First-principles data

Compound	Symmetry	Functional	Result
CuTeSeI	P21/c	HSE06	calculated direct band gap 1.47 eV
CaGe2S2	P-3m1	r2SCAN+rVV10	mean atomic volume 22.4 Å³/atom